Task: estimate the HSE06 result for BaMg2LaFe (P4/mmm) (+2% biaxial strain in the (001) plane).
Answer: calculated bandgap energy 0.00 eV

Task: estimate the PBEsol+DMFT result for MnS (P4_2/mnm).
Answer: largest paramagnetic-state d-shell local moment at long times 4.633 Bohr magnetons and largest unscreened (instantaneous) d-shell local moment 4.672 Bohr magnetons

Task: estimate the MACE-MPA-0 (machine-learned potential) result for In3O (P6_322).
Answer: heat of formation -0.41 eV per atom

Task: estimate the r²SCAN result for HfTi3O8 (Cm) (+2% biaxial (100) strain at constant perpendicular cell length).
Answer: calculated minimum vertical band gap 2.981 eV